First-principles data

compound, symmetry, case, functional, remark, result
Ge4Se3S, P-1, "S-site P (P_S), atomically ordered alloy", HSE06, not checked against measurements, highest stable charge 0.00 e; lowest stable charge -1 e
(001)-oriented CuCl2 surface, -, "top Cu atom (originally bonded to 4 Cl) carrying 1 Me2amd (the surface has 1 Cl fewer; Me2amd = N,N'-dimethylacetamidinate), 1.67 nm² supercell", r²SCAN+rVV10, a ligand is more a radical than an anion; a lower magnetic state may exist, Bader charge of the Cu atom 1.01 e; total Bader charge of the ligands -0.17 e; outward displacement of the Cu atom 1.63 Å; length of the Cu atom's shortest bond to the surface 2.34 Å; number of the Cu atom's remaining bonds to the surface 3
"dangling Si bond with mixed Si2O back-bonding and added S, near the interface of HfO2/SiO2 on Si(001)", -, "0.5 Å inside the Si from interface 4, where its bottom (001) surface meets SiO2", HSE06, "one site in one model; the site was built around H, so may be tight; a lower structure may be missing; the passivant also bonds to other atoms; its rebonding leaves an atom further out short of a bond; not checked against measurements", binding energy (positive if bound) relative to a free S atom (charge +1 before and after) 3.87 eV; binding energy (positive if bound) relative to a free S atom (charge 0 before and after) 3.84 eV; binding energy (positive if bound) relative to a free S atom (Fermi level at the VBM of Si) 3.87 eV
"hydroxylated monoclinic ZrO2(-111), with 4.5 bridging OH per nm²", -, "surface Zr atom (bonded to 6 O, and to C of the adsorbate; 1.6 Å below the adsorbate-free surface's top heavy atom) beside intact adsorbed pyrrole, coverage 0.75 per nm²", PBEsol ΔSCF on r²SCAN+rVV10 geometries, "its lab check passed, but had no case like this; less sure for a transition metal in a compound", core-level Zr 3d5/2 binding-energy shift (relative to the substrate's own line) -0.21 eV